Na2BaSiSe4(100) surface (I-42m, tetragonal), d_slab = 11.1 Å | HSE12s | E_vac − E_VBM 6.33 eV
Cs2MnBr6, thin (111)-oriented layer, ~12 Å thick, indexed on the ordered crystal's axes, outermost Cs replaced by Rb | DFT (LDA) | E_vac − E_VBM 5.96 eV
Ga2S3(010) surface (Cm, monoclinic), d_slab = 5.5 Å | WC | E_vac − E_VBM 5.36 eV
MgPbSnSe3(11-20) surface (P3m1, trigonal), d_slab = 6.2 Å | HISS | E_vac − E_VBM 5.00 eV
Bi2Sb4SeTe8 (C2/m, monoclinic), 2D sheet, 2L | rVV10 | E_vac − E_VBM 5.07 eV
Pt3TeS5 (Cm), sheet, 1 layer | HSE06+D3(BJ) (remark: doubtful) | E_vac − E_VBM 5.77 eV
NiO2, sulfur substituting for oxygen in a sheet, on 1 of 24 sublattice sites | HSEsol (remark: doubtful) | E_vac − E_VBM 9.12 eV
MgCu2SiSSe3(010) surface (Cm, monoclinic), d_slab = 4.0 Å | DFT-r2SCAN | E_vac − E_VBM 5.67 eV